First-principles data

clean Mo(110), surface Mo atom (bonded to H and 10 Mo; level with the adsorbate-free surface's top heavy atom; one of 2 alike) beside the adsorbed product of the step NH3 → NH2* + H* (NH3 dissociates at a bond to H), adsorption density 0.89 nm⁻²
functional: RPBE ΔSCF on r2SCAN+rVV10 geometries
remark: the product may have lower forms
Mo 3d5/2 core-level binding energy (CLBE, Fermi-level reference, aligned to one measured peak): 227.72 eV
ΔBE(Mo 3d5/2) vs. the substrate peak: -0.18 eV

clean W(110), Mo atom (in ClMoO2; bonded to 2 O and Cl, and to W of the surface) of the adsorbed product of the step MoO2Cl2 → MoO2Cl* + Cl*, adsorption density 0.88 nm⁻²
functional: r2SCAN ΔSCF on r2SCAN+rVV10 geometries
remark: its lab check passed, but had no case like this; its calibration, in a metal, may not carry over; the product may have lower forms; less sure for a transition metal in a compound
Mo 3d5/2 core-level binding energy (CLBE, Fermi-level reference, aligned to one measured peak): 228.54 eV